PbSn2CdTe4 (Pmmm) / SG4 / volume: 30 Å³/atom
Rb2PdP2 (Cmcm) / r2SCAN meta-GGA / volume: 29 Å³/atom
beta-MoB, (1 0 0) facet, 4.7 Å film / r2SCAN meta-GGA / work function: 4.3 eV
SnNi2S3 (P-3m1) / DFT (PBEsol) / calculated band gap: 0.0 eV